Calculated properties

* Na₄Si₁₈W₁₁ (I4/mmm), (001)-oriented surface: r2SCAN+rVV10 work function 3.3 eV
* Bi₂CdIr₁₁NiPtSn₁₂ (P3m1): r²SCAN formation energy -0.2 eV/atom
* Bi₄O₁₂Ti₃ (P1̄): PBEsol density 7.97 g/cm³, energy above competing phases 85 meV/atom; vs experiment: Bi4O12Ti3 (phase not stated): density 7.85 g/cm³ (298 K, orthorhombic crystals)
* FePd (C2/m): r²SCAN shear modulus 51 GPa, Young's modulus 139 GPa
* ordered Cs₀.₂₅K₀.₂₅Na₀.₅Li₃SiO₄ (I4/m): r²SCAN density 2.89 g/cm³, energy above competing phases -9 meV/atom, cohesive energy 4.92 eV/atom
* CoTaTe₂ (P2₁/c): r²SCAN largest atomic moment 1.11 μB, magnetisation 0.00 T, size of the spin polarisation at Fermi level 0.00 %, lead of parallel spins over the best other order -29 meV per magnetic atom
* AlKP₂ (C222₁): HSE06 calculated least direct gap 2.42 eV, density 2.15 g/cm³, energy above competing phases 40 meV/atom
* A15 AuZr₃, (210)-oriented surface: r²SCAN surface energy 1.9 J/m2
* ordered Ge₀.₁₂₅Si₀.₈₇₅C (P3m1): HSE06 calculated band gap 3.2 eV
* Cs8PdI6 (Pm-3m): HSE06 calculated band gap 1.4 eV
* P2O5 (P41212): r²SCAN formation energy -2.1 eV/atom; vs experiment: P4O10 (phase not stated): formation enthalpy -2984 kJ/mol (298 K, relative to white P)
* Mn₂TaW (Fm3̄m): PBEsol bulk modulus 288 GPa